DFT results

At the scalar-relativistic r²SCAN level, an isolated pair of neutral Ar and Lu atoms (lowest electronic state found, positive if the Lu end is positive) shows a net electric dipole at a pair distance of 1.3 Å of 0.12 D, a net electric dipole at a pair distance of 1.4 Å of 0.10 D, a net electric dipole at a pair distance of 1.5 Å of -0.20 D, a net electric dipole at a pair distance of 1.6 Å of -0.68 D, a net electric dipole at a pair distance of 1.8 Å of -1.85 D and a net electric dipole at a pair distance of 2 Å of -2.82 D.
At the ωB97M-V without VV10//ωB97X-D3(BJ) level, gaseous Pd(CO)3 (name: tricarbonylpalladium) shows a dipole moment of 0.00 D.
According to rev-vdW-DF2, gaseous C10H24Cl2N6Si (SMILES CN(C)C(=N[Si](Cl)(Cl)N=C(N(C)C)N(C)C)N(C)C) (from the crystal with space group P21/c, 4 formula units per primitive cell, hypothetical packing copied from the Ge analogue) has a dipole moment of 4.04 D, a Si-Cl bond length (avg.) of 2.105 Å and a Si-N bond length (avg.) of 1.674 Å.
At the ωB97X-D3(BJ) level, gaseous SiH3N(C(CH3)(NCH(CH3)2))(CH(CH3)2) shows a dipole moment of 3.17 D.